Simulation summary

Task: estimate the RPBE on r²SCAN geometries result for Re interstitial in a-Ta₅₀Si₂₀N₃₀ (largest-void insertion with ionic relaxation, mean of the per-site values) (remark: the same calculation in r2SCAN missed its lab check; a learned potential made the glass; an estimate, as the glass settled further at some sites; single hops understate the barrier to diffusion).
Answer: E_sol at the TS of the minimum-barrier hop (vs. bulk Re) 1.99 eV

Q: What does PBEsol on r²SCAN geometries give for an extra Nb atom in amorphous Ru50Zr50 (relaxed from the largest voids, mean over sites) (remark: not checked against measurements; a learned potential made the glass; some hops end in hardly any well)?
A: The E_sol at the TS of the minimum-barrier hop (vs. bulk Nb) is 1.84 eV.